First-principles data

| crystal | case | method | remark | result |
|---|---|---|---|---|
| freestanding (101)-oriented HfO2 thin film 8 cation layers thick, cut from the ferroelectric orthorhombic Pca2_1 phase | polar c axis, F⁻ adsorption on the positive face and F-for-O substitution on the negative face, 2 of each per 36 Å² surface cell | r2SCAN+rVV10 | not checked against measurements; it may have no barrier to the lower form; only metastable | ratio of mid-film to bulk polar displacement along the bulk polar direction 168 %; magnitude of the in-plane cation–anion polar displacement at the film center 0.293 Å; surface-normal component of the polar displacement at mid-thickness (cations vs. anions, toward the positive face) 0.389 Å |
| Mo((CH3)3CN)2 adsorbed on Si-terminated hexagonal MoSi2(10-11) | - | rev-vdW-DF2 | this method missed its lab check | formation energy relative to Mo(s), CH4(g), NH3(g) and H2(g) 4.38 eV |